Computed values

Q: What does r2SCAN give for Sn3Ge4C [P3m1] (+2% uniaxial strain along [0001])?
A: The frequency of the lowest Γ-point optical mode (negative values denote imaginary frequencies) is 38.26 cm⁻¹.

Task: estimate the SG4 result for β-platinum(IV) oxide [Pnnm] (-1.5% uniaxial deformation along [001]).
Answer: frequency of the lowest Γ-point optical mode (negative values denote imaginary frequencies) 178.8 cm⁻¹

Q: What does HSE06+D3(BJ) give for RuSe2 (ruthenium diselenide) [C2/m] (+2.4% [001]/[010] shear strain)?
A: The ΔE vs. the undeformed cell is 2.817 meV per atom and the tangential stress is 2.009 GPa.

Task: estimate the r2SCAN result for CoNiPd [Imm2].
Answer: net magnetization 1.03 μB/atom

Task: estimate the r²SCAN+D3(BJ) result for Hf3SSe5 [P3m1].
Answer: volumetric mass density 7.172 g cm⁻³, avg. NN distance r_NN 2.640 angstrom, lattice parameter a 3.733 angstrom, unit-cell edge length c 18.46 angstrom and average distance from the Hf site to its 6 nearest neighbors 2.647 angstrom

Q: What does MS0 give for Tl2SnMg2Te4 [C2/m] (remark: doubtful: it includes the strain energy of another functional's geometry)?
A: The formation energy from the elements is -0.51 eV atom⁻¹.

Task: estimate the HISS result for BaAgBiSeS2 [Pm].
Answer: conduction-band effective mass 0.35 m_e

Q: What does HSE03 give for HfMo2N [Cmmm]?
A: The near-Fermi-level density of states (DOS, window half-width ≈ 0.2 eV) is 0.587 states/eV per atom and the avg. Fermi velocity v_F is 4.214 10⁵ m/s.

Task: estimate the SevenNet-l3i5 (machine-learned potential) result for Ba4SeTe3 [Pmmm] (biaxial ε_∥ = -0.8%, (001) plane).
Answer: V/N 42.0 Å³/atom

Task: estimate the PBEsol result for Ge5Si3 [P-43m].
Answer: frequency of the lowest Γ-point optical mode (negative values denote imaginary frequencies) 82.09 cm⁻¹

Task: estimate the PET-OMat-S+D3(BJ) (machine-learned potential) result for MgBe3Se4 [P6_3mc].
Answer: mean phonon thermal conductivity κ_ph at a temperature of 300 K 20.02 W m-1 K-1, phonon thermal conductivity κ_ph in the plane normal to c at 300 K 18.12 W m-1 K-1, κ_L,c(300 K) 23.81 W m-1 K-1 and isotropic average of the lattice thermal conductivity tensor at 300 K in the absence of isotopic disorder 22.34 W m-1 K-1

Q: What does OFR2 give for CsRbAuBr [F-43m]?
A: The conduction-band effective mass is 0.44 m_e.

Q: What does mBEEF give for RbInBr6 [P1] (remark: doubtful)?
A: The reciprocal of the direction-averaged inverse hole effective mass is 3.352 m_e.

Task: estimate the HSE06 result for Nb4Pt [Fmmm].
Answer: frequency of the lowest Γ-point optical mode (negative values denote imaginary frequencies) 54.48 cm⁻¹

Task: estimate the HSE06 result for CaCuNiP2 [I-4m2].
Answer: incompressibility 117 GPa

Q: What does MS0 give for Li2PbGeSe2S2 [Fmm2]?
A: The formation energy from the elements is -0.83 eV atom⁻¹.